Calculated properties

Formula	Symmetry	Theory	Reflectivity at 450 nm [%]	Reflectivity at 550 nm [%]	Reflectivity at 633 nm [%]	Reflectivity at 650 nm [%]
tetragonal LaAg2In2	I4/mmm, tetragonal	r2SCAN meta-GGA	39	52	59	59
LaNi3PtB	P6/mmm	r2SCAN meta-GGA	55	57	57	55
MgPd5Ag4	P4/mmm	r2SCAN meta-GGA	53	60	61	61
tetragonal Sr2Au3In4Ga	P-4m2, tetragonal	r2SCAN meta-GGA	48	66	70	70
Na3Sr(O2)4	Fmmm	r2SCAN meta-GGA	2	1	1	1
tetragonal ZrZnAl2	P4/mmm, tetragonal	r2SCAN meta-GGA	52	51	48	47
tetragonal LaRhAs	I41md, tetragonal	r2SCAN meta-GGA	41	49	55	53
rhombohedral Sc3Pt4In	R-3m, rhombohedral	r2SCAN meta-GGA	30	46	63	64
monoclinic Sr3Ag2Zn4	C2/m, monoclinic	r2SCAN meta-GGA	68	67	67	67
Y3IrPt2Zn3	P-62m	r2SCAN meta-GGA	46	49	62	64
tetragonal SrPd2In2	I4/mmm, tetragonal	r2SCAN meta-GGA	46	69	77	77
hexagonal HfZrCu2Ga2	P-6m2, hexagonal	r2SCAN meta-GGA	43	48	52	53